DFT results

Co5Pd3 (P3m1) by PBEsol => V/N 12.2 A^3/atom